First-principles data

1. monoclinic hafnium oxide, H_i-Zr_Hf complex, charge 0, spin 1/2, about C1 symmetry, nucleus: O with 3 Hf at 2.13 to 2.21 Å and 1 Zr at 2.21 Å, 2.21 Å from the atom with the most spin: r2SCAN on HSE06 geometries (remark: this charge is never the stable one) ¹⁷O quadrupolar coupling constant CQ -0.86 MHz, Voronoi spin population of the atom 0.037 electrons